1. Zr5NbC5 (C2/m), (100) surface, 4.9 Å film: r2SCAN+SOC (remark: doubtful: it includes the strain energy of another functional's geometry) surface energy 3.74 J/m²